Simulation summary

With r2SCAN + Boltzmann transport with a constant relaxation time, we obtain for Zr5GaSn3 (P63/mcm) (r2SCAN structure) (remark: this method missed its lab check on Hall coefficients for a constant mean free path; the mean Hall coefficient's sign depends on the scattering that is assumed; may not be converged; so anisotropic that a polycrystal's value can lie far from the mean) an ordinary Hall coefficient R0 at 295 K in a weak field parallel to a (negative for electron-like carriers) of 0.069 ×10⁻¹⁰ m³/C, a RH (ordinary, B → 0, B ∥ c, T = 295 K, negative if electron-like) of 4.01 ×10⁻¹⁰ m³/C and an ordinary Hall effect (OHE) coefficient averaged over orientations at 295 K (weak field, negative for electrons) of 1.38 ×10⁻¹⁰ m³/C.

Calculations on NbSn2 (Fddd) (r2SCAN structure, axes a < b < c) with PBEsol + Boltzmann transport with a constant relaxation time (remark: the same calculation in r2SCAN missed its lab check on Hall coefficients for a constant mean free path; a component's sign depends on the scattering that is assumed) yield an ordinary Hall coefficient R0 at 295 K in a weak field parallel to a (negative for electron-like carriers) of -7.83 ×10⁻¹⁰ m³/C, a 295 K ordinary Hall coeff. (low field, B along b, − for electrons, + for holes) of -5.93 ×10⁻¹⁰ m³/C, a RH (ordinary, B → 0, B ∥ c, T = 295 K, negative if electron-like) of -3.69 ×10⁻¹⁰ m³/C and an ordinary Hall effect (OHE) coefficient averaged over orientations at 295 K (weak field, negative for electrons) of -5.81 ×10⁻¹⁰ m³/C.

Calculations on tetragonal ZrAl3 (structure optimized with r2SCAN) with r2SCAN+SOC + Boltzmann transport with a constant mean free path (remark: the same calculation in r2SCAN missed its lab check; a component's sign depends on the scattering that is assumed) yield an ordinary Hall coefficient R0 at 295 K in a weak field parallel to a (negative for electron-like carriers) of -2.10 ×10⁻¹⁰ m³/C, a RH (ordinary, B → 0, B ∥ c, T = 295 K, negative if electron-like) of 1.20 ×10⁻¹⁰ m³/C and an ordinary Hall effect (OHE) coefficient averaged over orientations at 295 K (weak field, negative for electrons) of -0.997 ×10⁻¹⁰ m³/C.

Calculations on cubic ReO3 (Pm-3m) (r2SCAN structure) with r2SCAN + Boltzmann transport with a constant mean free path (remark: this method missed its lab check) yield an ordinary low-field Hall coefficient RH at 295 K (negative for electrons) of -2.46 ×10⁻¹⁰ m³/C.

Calculations on rock salt YTe (structure optimized with r2SCAN) with HSE06 + Boltzmann transport with a constant relaxation time (remark: the same calculation in r2SCAN missed its lab check on Hall coefficients for a constant mean free path; without dispersion, so weakly bound layers or chains may lie too far apart; the lattice has imaginary phonons at 295 K in one or more functionals) yield an ordinary low-field Hall coefficient RH at 295 K (negative for electrons) of -2.81 ×10⁻¹⁰ m³/C.

With r2SCAN + Boltzmann transport with a constant mean free path, we obtain for Cu2KSe2 (I4/mmm) (structure optimized with r2SCAN) (remark: this method missed its lab check; so anisotropic that a polycrystal's value can lie far from the mean) an ordinary Hall coefficient R0 at 295 K in a weak field parallel to a (negative for electron-like carriers) of 5.94 ×10⁻¹⁰ m³/C, a RH (ordinary, B → 0, B ∥ c, T = 295 K, negative if electron-like) of 2.59 ×10⁻¹⁰ m³/C and an ordinary Hall effect (OHE) coefficient averaged over orientations at 295 K (weak field, negative for electrons) of 4.83 ×10⁻¹⁰ m³/C.

Calculations on GaNi2Mg3 (Fd-3m) (structure optimized with r2SCAN) with r2SCAN+SOC + Boltzmann transport with a constant relaxation time (remark: the same calculation in r2SCAN missed its lab check on Hall coefficients for a constant mean free path) yield an ordinary low-field Hall coefficient RH at 295 K (negative for electrons) of -0.131 ×10⁻¹⁰ m³/C.

Calculations on B2 OsHf with PBEsol + Boltzmann transport with electron-phonon scattering (remark: the same calculation in r2SCAN missed its lab check on Hall coefficients for a constant mean free path) yield an ordinary low-field Hall coefficient RH at 295 K (negative for electrons) of 13.8 ×10⁻¹⁰ m³/C and a phonon-limited μH(295 K) of 380 cm²/(V s).

With r2SCAN+SOC + Boltzmann transport with a constant mean free path, we obtain for BaAg2As2 (I4/mmm) (r2SCAN structure) (remark: the same calculation in r2SCAN missed its lab check; the mean Hall coefficient's sign depends on the scattering that is assumed) an ordinary Hall coefficient R0 at 295 K in a weak field parallel to a (negative for electron-like carriers) of -8.70 ×10⁻¹⁰ m³/C, a RH (ordinary, B → 0, B ∥ c, T = 295 K, negative if electron-like) of -4.54 ×10⁻¹⁰ m³/C and an ordinary Hall effect (OHE) coefficient averaged over orientations at 295 K (weak field, negative for electrons) of -7.32 ×10⁻¹⁰ m³/C.

Calculations on rock salt TaC (structure optimized with r2SCAN) with HSE06 + Boltzmann transport with a constant relaxation time (remark: the same calculation in r2SCAN missed its lab check on Hall coefficients for a constant mean free path) yield an ordinary low-field Hall coefficient RH at 295 K (negative for electrons) of -1.05 ×10⁻¹⁰ m³/C.

Calculations on Cu9Mg2La (P63/mmc) (structure optimized with r2SCAN) with PBEsol + Boltzmann transport with a constant relaxation time (remark: the same calculation in r2SCAN missed its lab check on Hall coefficients for a constant mean free path) yield an ordinary Hall coefficient R0 at 295 K in a weak field parallel to a (negative for electron-like carriers) of 3.88 ×10⁻¹⁰ m³/C, a RH (ordinary, B → 0, B ∥ c, T = 295 K, negative if electron-like) of -4.31 ×10⁻¹⁰ m³/C and an ordinary Hall effect (OHE) coefficient averaged over orientations at 295 K (weak field, negative for electrons) of 1.15 ×10⁻¹⁰ m³/C.

With PBEsol + Boltzmann transport with a constant relaxation time, we obtain for h-RuHfP (structure optimized with r2SCAN) (remark: the same calculation in r2SCAN missed its lab check on Hall coefficients for a constant mean free path; a component's sign depends on the scattering that is assumed; so anisotropic that a polycrystal's value can lie far from the mean) an ordinary Hall coefficient R0 at 295 K in a weak field parallel to a (negative for electron-like carriers) of 0.271 ×10⁻¹⁰ m³/C, a RH (ordinary, B → 0, B ∥ c, T = 295 K, negative if electron-like) of 18.3 ×10⁻¹⁰ m³/C and an ordinary Hall effect (OHE) coefficient averaged over orientations at 295 K (weak field, negative for electrons) of 6.27 ×10⁻¹⁰ m³/C.

Calculations on GaAu2Mg (P63/mmc) (structure optimized with r2SCAN) with r2SCAN + Boltzmann transport with a constant relaxation time (remark: this method missed its lab check on Hall coefficients for a constant mean free path; so anisotropic that a polycrystal's value can lie far from the mean) yield an ordinary Hall coefficient R0 at 295 K in a weak field parallel to a (negative for electron-like carriers) of 3.06 ×10⁻¹⁰ m³/C, a RH (ordinary, B → 0, B ∥ c, T = 295 K, negative if electron-like) of 0.077 ×10⁻¹⁰ m³/C and an ordinary Hall effect (OHE) coefficient averaged over orientations at 295 K (weak field, negative for electrons) of 2.06 ×10⁻¹⁰ m³/C.

With r2SCAN+SOC + Boltzmann transport with a constant mean free path, we obtain for Cu2Lu (Imma) (relaxed using the r2SCAN functional, a the shortest axis and c the longest) (remark: the same calculation in r2SCAN missed its lab check) an ordinary Hall coefficient R0 at 295 K in a weak field parallel to a (negative for electron-like carriers) of -0.624 ×10⁻¹⁰ m³/C, a 295 K ordinary Hall coeff. (low field, B along b, − for electrons, + for holes) of 0.346 ×10⁻¹⁰ m³/C, a RH (ordinary, B → 0, B ∥ c, T = 295 K, negative if electron-like) of 1.48 ×10⁻¹⁰ m³/C and an ordinary Hall effect (OHE) coefficient averaged over orientations at 295 K (weak field, negative for electrons) of 0.401 ×10⁻¹⁰ m³/C.

Calculations on LuNiB4 (Pbam) (r2SCAN structure, axes c < a < b) with HSE06 + Boltzmann transport with a constant relaxation time (remark: the same calculation in r2SCAN missed its lab check on Hall coefficients for a constant mean free path; the mean Hall coefficient's sign depends on the scattering that is assumed; so anisotropic that a polycrystal's value can lie far from the mean) yield an ordinary Hall coefficient R0 at 295 K in a weak field parallel to a (negative for electron-like carriers) of 1.04 ×10⁻¹⁰ m³/C, a 295 K ordinary Hall coeff. (low field, B along b, − for electrons, + for holes) of 0.314 ×10⁻¹⁰ m³/C, a RH (ordinary, B → 0, B ∥ c, T = 295 K, negative if electron-like) of 4.34 ×10⁻¹⁰ m³/C and an ordinary Hall effect (OHE) coefficient averaged over orientations at 295 K (weak field, negative for electrons) of 1.90 ×10⁻¹⁰ m³/C.

Calculations on Cu2TiAl (Fm-3m) with PBEsol + Boltzmann transport with electron-phonon scattering (remark: the same calculation in r2SCAN missed its lab check on Hall coefficients for a constant mean free path) yield an ordinary low-field Hall coefficient RH at 295 K (negative for electrons) of -2.06 ×10⁻¹⁰ m³/C and a phonon-limited μH(295 K) of 13 cm²/(V s).

With r2SCAN+SOC + Boltzmann transport with a constant relaxation time, we obtain for NiNbB2 (Pnma) (structure optimized with r2SCAN, axes chosen so that c > a > b) (remark: the same calculation in r2SCAN missed its lab check on Hall coefficients for a constant mean free path; so anisotropic that a polycrystal's value can lie far from the mean) an ordinary Hall coefficient R0 at 295 K in a weak field parallel to a (negative for electron-like carriers) of -10.9 ×10⁻¹⁰ m³/C, a 295 K ordinary Hall coeff. (low field, B along b, − for electrons, + for holes) of 4.11 ×10⁻¹⁰ m³/C, a RH (ordinary, B → 0, B ∥ c, T = 295 K, negative if electron-like) of 0.439 ×10⁻¹⁰ m³/C and an ordinary Hall effect (OHE) coefficient averaged over orientations at 295 K (weak field, negative for electrons) of -2.12 ×10⁻¹⁰ m³/C.

With HSE06 + Boltzmann transport with a constant relaxation time, we obtain for MgSr (Pm-3m) (structure optimized with r2SCAN) (remark: the same calculation in r2SCAN missed its lab check on Hall coefficients for a constant mean free path) an ordinary low-field Hall coefficient RH at 295 K (negative for electrons) of 1.21 ×10⁻¹⁰ m³/C.

Calculations on hexagonal close-packed Sr (structure optimized with r2SCAN) with PBEsol + Boltzmann transport with a constant mean free path (remark: the same calculation in r2SCAN missed its lab check) yield an ordinary Hall coefficient R0 at 295 K in a weak field parallel to a (negative for electron-like carriers) of 5.09 ×10⁻¹⁰ m³/C, a RH (ordinary, B → 0, B ∥ c, T = 295 K, negative if electron-like) of 33.4 ×10⁻¹⁰ m³/C and an ordinary Hall effect (OHE) coefficient averaged over orientations at 295 K (weak field, negative for electrons) of 14.5 ×10⁻¹⁰ m³/C.

Calculations on tetragonal LaC2 (I4/mmm) (r2SCAN structure) with LAK + Boltzmann transport with a constant mean free path (remark: the same calculation in r2SCAN missed its lab check) yield an ordinary Hall coefficient R0 at 295 K in a weak field parallel to a (negative for electron-like carriers) of -2.81 ×10⁻¹⁰ m³/C, a RH (ordinary, B → 0, B ∥ c, T = 295 K, negative if electron-like) of -2.81 ×10⁻¹⁰ m³/C and an ordinary Hall effect (OHE) coefficient averaged over orientations at 295 K (weak field, negative for electrons) of -2.81 ×10⁻¹⁰ m³/C.

Calculations on AlAgLi2 (F-43m) with r2SCAN + Boltzmann transport with electron-phonon scattering (remark: this method missed its lab check on Hall coefficients for a constant mean free path) yield an ordinary low-field Hall coefficient RH at 295 K (negative for electrons) of 0.911 ×10⁻¹⁰ m³/C and a phonon-limited μH(295 K) of 14 cm²/(V s).

With LAK + Boltzmann transport with a constant mean free path, we obtain for InCu2La2 (P4/mbm) (structure optimized with r2SCAN) (remark: the same calculation in r2SCAN missed its lab check; the mean Hall coefficient's sign depends on the scattering that is assumed) an ordinary Hall coefficient R0 at 295 K in a weak field parallel to a (negative for electron-like carriers) of 0.220 ×10⁻¹⁰ m³/C, a RH (ordinary, B → 0, B ∥ c, T = 295 K, negative if electron-like) of 2.70 ×10⁻¹⁰ m³/C and an ordinary Hall effect (OHE) coefficient averaged over orientations at 295 K (weak field, negative for electrons) of 1.05 ×10⁻¹⁰ m³/C.

Calculations on Pd8In2Se (P4/mmm) (r2SCAN structure) with HSE06 + Boltzmann transport with a constant mean free path (remark: the same calculation in r2SCAN missed its lab check) yield an ordinary Hall coefficient R0 at 295 K in a weak field parallel to a (negative for electron-like carriers) of 4.90 ×10⁻¹⁰ m³/C, a RH (ordinary, B → 0, B ∥ c, T = 295 K, negative if electron-like) of 3.37 ×10⁻¹⁰ m³/C and an ordinary Hall effect (OHE) coefficient averaged over orientations at 295 K (weak field, negative for electrons) of 4.39 ×10⁻¹⁰ m³/C.

Calculations on PdZr2H2 (I4/mmm) (structure optimized with r2SCAN) with PBEsol + Boltzmann transport with a constant mean free path (remark: the same calculation in r2SCAN missed its lab check) yield an ordinary Hall coefficient R0 at 295 K in a weak field parallel to a (negative for electron-like carriers) of -1.35 ×10⁻¹⁰ m³/C, a RH (ordinary, B → 0, B ∥ c, T = 295 K, negative if electron-like) of 0.237 ×10⁻¹⁰ m³/C and an ordinary Hall effect (OHE) coefficient averaged over orientations at 295 K (weak field, negative for electrons) of -0.819 ×10⁻¹⁰ m³/C.